First-principles data

formula & symmetry & functional & result \\
\hline
monoclinic ThTe$_2$At$_2$ & C2/m, monoclinic & r2SCAN+rVV10 & average Bader volume per Th atom 23.3 Å3; average Bader volume per Te atom 43.0 Å3; average Bader volume per At atom 49.2 Å3 \\
rhombohedral Ta$_6$MnAl$_6$ & R-3m, rhombohedral & r2SCAN meta-GGA & average Bader volume per Ta atom 18.3 Å3; average Bader volume per Mn atom 22.2 Å3; average Bader volume per Al atom 12.4 Å3 \\
orthorhombic C$_7$H$_5$F$_2$NO$_2$ & P2$_1$2$_1$2$_1$, orthorhombic & r2SCAN+rVV10 & average Bader volume per C atom 9.5 Å3; average Bader volume per H atom 4.4 Å3; average Bader volume per O atom 15.2 Å3; average Bader volume per N atom 11.8 Å3; average Bader volume per F atom 16.1 Å3 \\
trigonal Ga$_2$Al$_4$O$_9$ & P-3c1, trigonal & r2SCAN meta-GGA & average Bader volume per Ga atom 6.9 Å3; average Bader volume per Al atom 3.2 Å3; average Bader volume per O atom 11.8 Å3 \\
CaY2Co & P4/mmm & r2SCAN meta-GGA & average Bader volume per Ca atom 21.0 Å3; average Bader volume per Y atom 29.2 Å3; average Bader volume per Co atom 31.8 Å3 \\
triclinic ZnGe$_{12}$Si$_{16}$P$_3$ & P1, triclinic & r2SCAN meta-GGA & average Bader volume per Zn atom 16.0 Å3; average Bader volume per Ge atom 22.4 Å3; average Bader volume per Si atom 19.3 Å3; average Bader volume per P atom 24.7 Å3 \\
monoclinic Cd$_2$PtBr$_8$ & C2/m, monoclinic & r2SCAN+rVV10 & average Bader volume per Cd atom 19.3 Å3; average Bader volume per Pt atom 16.2 Å3; average Bader volume per Br atom 34.2 Å3 \\
Ga3Al13 & Amm2 & r2SCAN meta-GGA & average Bader volume per Ga atom 19.6 Å3; average Bader volume per Al atom 15.3 Å3 \\